Calculated properties

HISS predicts that interstitial C near the interface of SiO2 on the polar faces of 4H-SiC (0.5 Å into the 4H-SiC from interface 1, the Si face, (0001), of 4H-SiC against SiO2, bonded to 2 C + 1 Si at charge +2, bonded to 1 C + 3 Si at charge -2) (remark: one site in one model; a lower state of another sort isn't counted; its depth differs with its charge; the same calculation in HSE06 missed its lab check) has an effective correlation energy U (charge -1) of 0.95 eV.
DFT-r2SCAN gives nitrogen substituting for oxygen in amorphous InGaZnO4 with a low density of 4.75 g/cm³ (at an O site originally bonded to Ga at 1.83 Å, Ga at 1.85 Å, Zn at 1.90 Å) (remark: a learned potential made the glass; not checked against measurements, and a related check on crystals missed; a single hole may be bound too weakly; one site in one model; includes a lasting rearrangement of the glass; in a larger cell the conduction band may take its electrons) an effective correlation energy U of 1.22 eV.